Computed values

## 4H-strontium manganese trioxide
r2SCAN+U results
formation energy: -2.55 eV per atom

## Pt2InSb (P-6m2)
r2SCAN+rVV10 results
formation energy: -0.56 eV per atom

## TbAlSn₂O₇ (P2₁/c)
r2SCAN+rVV10 results
formation energy: -2.61 eV per atom

## gamma-C2S (Pnma)
HSE06 results
formation energy: -3.17 eV per atom
measured: formation enthalpy = -2328.4 kJ/mol (olivine, 298 K)

## Hg₁₂Cd₁₁TiO₂₄ (C2/m)
r2SCAN results
formation energy: -0.95 eV per atom

## Lu₂CoGa₃ (P3̄m1)
r2SCAN+rVV10 results
formation energy: -0.60 eV per atom

## V₅W₃O₂₀ (P1)
r2SCAN+U results
formation energy: -2.29 eV per atom

## Zr₅ZnPb₃ (P6₃/mcm)
r2SCAN results
formation energy: -0.44 eV per atom

## Zr₃Ge (P4₂/n)
r2SCAN results
formation energy: -0.60 eV per atom

## Li₇MnTa₈O₂₄ (C2/m)
r2SCAN results
formation energy: -2.78 eV per atom

## InSbS4 (I-4)
r2SCAN+rVV10 results
formation energy: -0.33 eV per atom

## La₂PtCu (Pmc2₁)
r2SCAN results
formation energy: -0.72 eV per atom

## HfTa₂Te₆ (C2/m)
r2SCAN+D4 results
formation energy: -0.57 eV per atom

## La₅AgSe₈ (I4̄)
r2SCAN+rVV10 results
formation energy: -2.10 eV per atom

## Lu₆WBi₂ (P6̄2m)
r2SCAN results
formation energy: -0.42 eV per atom

## Sc2Hf3Ge4 (P21/c)
r2SCAN+rVV10 results
formation energy: -0.86 eV per atom

## Tm₂TeS₂ (Pnma), spin polarisation off
r2SCAN+rVV10 results
formation energy: -2.09 eV per atom

## Ba₂MgTeO₆ (Fm3̄m)
r2SCAN results
formation energy: -2.52 eV per atom

## CaLaSn₂ (Pmmn)
r2SCAN results
formation energy: -0.83 eV per atom

## Hf3B4 (Immm)
r2SCAN+rVV10 results
formation energy: -0.93 eV per atom

## VTe₄ (P4/mcc)
r2SCAN+rVV10 results
formation energy: -0.24 eV per atom

## LaGaSe₂ (Pm)
r2SCAN results
formation energy: -1.60 eV per atom

## Cu2SnSe2S (Cc)
r2SCAN+rVV10 results
formation energy: -0.36 eV per atom

## Zn2AlAsS2 (P3m1)
r2SCAN results
formation energy: -0.85 eV per atom

## gamma-SnF2 (P41212)
HSE06+D3 results
formation energy: -2.29 eV per atom
measured: SnF2 (monoclinic, C2/c): formation enthalpy = -649 kJ/mol

## Ge13Sb13Te32 (P1)
r2SCAN+rVV10 results
formation energy: -0.04 eV per atom

## TaXe₈I₇F₅₆ (I4)
r2SCAN+rVV10 results
formation energy: -1.56 eV per atom

## BaPd₃Au₂ (P6/mmm)
r2SCAN results
formation energy: -0.53 eV per atom

## La₃Co₂Sn₇ (Cmmm)
r2SCAN+rVV10 results
formation energy: -0.59 eV per atom

## Hg₈Cd₇MoTe₈S₈ (P1)
r2SCAN+rVV10 results
formation energy: -0.30 eV per atom

## Sr₅Al₂F₁₆ (Ccce)
r2SCAN+rVV10 results
formation energy: -4.17 eV per atom

## LiGaSnSe₄ (I4̄)
r2SCAN+rVV10 results
formation energy: -0.76 eV per atom